Simulation summary

orthorhombic Ba<sub>4</sub>AgAu<sub>3</sub> in Pmm2 by r2SCAN → imaginary part of the dielectric constant due to interband transitions at 0.5 eV 26, imaginary part of the dielectric constant due to interband transitions at 0.75 eV 22, imaginary part of the dielectric constant due to interband transitions at 1 eV 18, imaginary part of the dielectric constant due to interband transitions at 1.25 eV 18, imaginary part of the dielectric constant due to interband transitions at 1.5 eV 13, imaginary part of the dielectric constant due to interband transitions at 2 eV 6.4
cubic YScMg<sub>2</sub> in Fm-3m by r2SCAN → imaginary part of the dielectric constant due to interband transitions at 3 eV 7.9, imaginary part of the dielectric constant due to interband transitions at 5 eV 7.7
HfNbAu6 in C2/m by r2SCAN → imaginary part of the dielectric constant due to interband transitions at 3 eV 12, imaginary part of the dielectric constant due to interband transitions at 5 eV 9.9
tetragonal YTiPd<sub>6</sub> in P4/mmm by r2SCAN → imaginary part of the dielectric constant due to interband transitions at 0.5 eV 3.4, imaginary part of the dielectric constant due to interband transitions at 0.75 eV 8.3, imaginary part of the dielectric constant due to interband transitions at 1 eV 8.5, imaginary part of the dielectric constant due to interband transitions at 1.25 eV 21, imaginary part of the dielectric constant due to interband transitions at 1.5 eV 34, imaginary part of the dielectric constant due to interband transitions at 2 eV 40